Simulation summary

β-silicon carbide, point defect Hf_Si, neutral charge state by r²SCAN + T-matrix and Boltzmann transport (remark: this method missed its lab check) → k_L (300 K, defect conc. 1e17 cm⁻³) 498 W/mK, κ_L at 300 K with 1 × 10¹⁸ defects/cm³ 465 W/mK, lattice thermal conductivity at 300 K for a defect concentration of 1 × 10¹⁹ cm⁻³ 361 W/mK, 300 K lattice thermal conductivity at a defect density of 1E20 cm-3 170 W/mK